Simulation summary

| compound | symmetry | system | theory | remark | result | experiment |
|---|---|---|---|---|---|---|
| Cu₄In₃GaO₈ | P3̄m1, #164 | - | PET-MAD-S 1.6 (machine-learned potential) | - | C44 20.84 GPa; Poisson's ratio (Hill) 0.374; longitudinal wave velocity of the polycrystalline aggregate 5.561 km s⁻¹; shear sound speed (polycrystalline) 2.498 km s⁻¹; Debye temperature derived from elastic moduli 357.1 K | - |
| Fe2Co | Fd-3m | - | PBEsol+SOC | - | near-Fermi-level density of states (DOS, window half-width ≈ 0.2 eV) 1.305 states/eV per atom; largest atomic spin magnetic moment 1.805 μ_B; maximum absolute local orbital moment 0.097 μ_B | - |
| Cu2GaIn3 | P-4m2 | - | vdW-DF2 | doubtful: it includes the strain energy of another functional's geometry | ΔEf 0.22 eV per atom | - |
| NaBaLaWO₆ | F4̄3m, #216 | - | DFT-LDA | - | ΔEf -2.90 eV per atom | - |
| Cd₄HgS₅ | I4̄m2, #119 | - | DFT-LDA | - | ΔEf -0.64 eV per atom | - |
| LuZr3In2 | P-3m1 | - | DFT-LDA | - | ΔEf -0.31 eV per atom | - |
| ScHfIrAg | F4̄3m, #216 | - | HSE | - | near-Fermi-level density of states (DOS, window half-width ≈ 0.2 eV) 0.573 states/eV per atom; avg. Fermi velocity vF 4.509 10⁵ m/s; Hill shear modulus 45.85 GPa; Young's modulus E in the Hill approximation 125.0 GPa; C11 194.8 GPa; C12 131.8 GPa | - |
| γ′-Fe₄N | - | - | HSE | - | total magnetic moment per atom 2.26 μB/atom | saturation moment per atom 1.78 μB (0 K, absolute saturation) |
| AuAsCO | P2₁/m, #11 | on the lattice of AgAsCO | HSE06+D3(BJ) | - | frequency of the lowest Γ-point optical mode (negative values denote imaginary frequencies) 36.95 cm^-1 | - |
| VNi₃ | Fmmm, #69 | - | GGA-PBEsol | - | calculated electronic band gap 0.00 eV | - |
| MgMn₂O₃ | C2/m, #12 | - | r²SCAN | - | maximum zone-centre vibrational frequency of the computational cell 520.5 cm^-1; largest atomic spin magnetic moment 4.317 μ_B | - |
| MgZnHf4In6 | C2/m | - | HSE | - | near-Fermi-level density of states (DOS, window half-width ≈ 0.4 eV) 0.311 states/eV per atom; mixing enthalpy with respect to Cmmm MgHf₂In₃ and Cmmm ZnHf₂In₃ 3.507 meV atom⁻¹ | - |
| HgZn₅Se₂Te₄ | P3m1, #156 | - | GGA-PBEsol | - | incompressibility 52 GPa | - |
| YCu₅Sb | P4/mmm, #123 | - | SevenNet-0 (machine-learned potential) | doubtful: the cell is unstable against strain in DFT | C11 95.10 GPa; C12 97.04 GPa; C13 78.67 GPa; C33 108.7 GPa; C44 5.88 GPa | - |
| Ca3GaN3 | P4/mmm | - | MS0 | - | ΔEf -0.73 eV per atom | - |
| LaYRu₂Co₂B₄ | C222, #21 | - | r²SCAN | - | near-Fermi-level density of states (DOS, window half-width ≈ 0.4 eV) 0.385 states/eV per atom; maximum zone-centre vibrational frequency of the computational cell 729.6 cm^-1; mixing enthalpy with respect to I4̄m2 LaRuCoB₂ and I4̄m2 YRuCoB₂ 14.67 meV atom⁻¹ | - |